DFT results

formula, symmetry, theory, result
SrMg2Ge2, I4/mmm, DFT (r2SCAN), "electrons per atom (filled shells, Ge 4s) 1.6; band centre from the Fermi level (filled shells, Ge 4s) -8.77 eV; electrons per atom (filled shells, Ge 4p) 4.0; band centre from the Fermi level (filled shells, Ge 4p) -2.58 eV"
Cl12Mn5Pb, C2/m, r2SCAN+U+rVV10, "electrons per atom (filled shells, Pb 6s) 2.0; band centre from the valence band top (filled shells, Pb 6s) -6.00 eV; electrons per atom (filled shells, Pb 6p) 1.3; electrons per atom (filled shells, Mn 3d) 5.2; band centre from the valence band top (filled shells, Mn 3d) -2.83 eV; electrons per atom (filled shells, Cl 3p) 5.6"